Simulation summary

Crystal & System & Method & Remark & Result \\
\hline
Si(100)-(2×1) with two Cl atoms per dimer, one at each end & F atom (in CF2; bonded to C; one of 2 alike) of reacted CF2 (inserted into a surface Si-Si bond), 0.85 nm⁻² coverage & HSE06 ΔSCF on r²SCAN+rVV10 geometries & not checked against measurements; other products may be lower & E$_{B}$(F 1s) − E$_{B}$(F 1s, F bonded to C in CF$_{2}$ gas) -4.04 eV \\
amorphous HfO$_{2}$ with a surface OH density of 6.7 nm⁻² & F atom (bonded to Si) of intact adsorbed SiF4, 0.84 nm⁻² coverage & r²SCAN ΔSCF on r²SCAN+rVV10 geometries & not checked against measurements; one small patch, and a learned potential made the glass & E$_{B}$(F 1s) − E$_{B}$(F 1s, F bonded to Si in SiF$_{4}$ gas) -4.73 eV; ΔBE_initial(F 1s) vs. F bonded to Si in SiF$_{4}$(g) -3.34 eV; F 1s final-state shift (screening part only) vs. Si-bonded F in SiF$_{4}$(g) -1.39 eV \\